Crystal  Space group  Method  Result
NbNi15Sb4  P4/mmm  r²SCAN  magnetization 0.10 T; spin polarization P at the Fermi energy 5 %
Cs2MgU2Se6  C2/m  r²SCAN+rVV10  magnetization 0.13 T; spin polarization P at the Fermi energy 100 %
Tl2NpCl6  P2_1/c  r²SCAN+rVV10  magnetization 0.13 T
BaMgZnGa  R3m  r²SCAN  magnetization 0.054 T; spin polarization P at the Fermi energy -12 %
RbNp(SO4)2  P2_1/c  r²SCAN+U  magnetization 0.27 T
Ba6RhIn2  P2_1/c  r²SCAN  magnetization 0.082 T; spin polarization P at the Fermi energy -75 %
Ba2MgOsO6  Fm-3m  r²SCAN  magnetization 0.18 T; spin polarization P at the Fermi energy 100 %
CaLa3In2  Pmma  r²SCAN  magnetization 0.058 T; spin polarization P at the Fermi energy 48 %
FeCoGeSi  P2_1  r²SCAN  magnetization 0.34 T; spin polarization P at the Fermi energy 5 %
Rb2F13  P-1  r²SCAN  magnetization 0.049 T
C26H32Cl2N4NiO2  P-1  r²SCAN+rVV10  magnetization 0.039 T
NaPu3Br8  R-3m  r²SCAN+rVV10  magnetization 0.49 T; spin polarization P at the Fermi energy 100 %
Hf2MnSi2  P4/mbm  r²SCAN  magnetization 0.37 T; spin polarization P at the Fermi energy -27 %
Gd7CoI12  P1  r²SCAN+rVV10  magnetization 0.34 T
Sc4Ni2Pd  R-3m  r²SCAN  magnetization 0.019 T; spin polarization P at the Fermi energy 1 %
TiCoNiAl  F-43m  r²SCAN  magnetization 0.46 T; spin polarization P at the Fermi energy 96 %